Computed values

Compound, Case, Theory, Remark, Net s spin on the atom (in its PAW sphere) [electrons], Net p spin on the atom (in its PAW sphere) [electrons], Net d spin on the atom (in its PAW sphere) [electrons]
amorphous InGaZnO4 with a low mass density of 5.53 g cm⁻³, "In atom (neighbours O at 2.05, 2.08, 2.11, 2.20 and 2.25 Å; nearest metal Zn at 3.01 Å; 4.55 Å from the defect) at an O vacancy (charge +1; the missing O was bonded to 3 In and 1 Ga; nearest metals In at 1.8 Å, Ga at 2.0 Å, In at 2.5 Å, In at 2.6 Å and Zn at 3.2 Å)", r2SCAN, a learned potential made the glass; this form is never the stable one in HSE06, 0.002, 0.000, 0.001